DFT results

1. C at the bcc-Mo Σ17 (530)[001] symmetric tilt grain boundary, most energetically favourable site, 1 impurity atom per 0.87 nm²: r²SCAN d<sub>min</sub>(C-Mo) at the C solute 2.13 Å, Bader charge of solute C -1.47 e, Voronoi atomic volume of segregated C 10.5 Å^3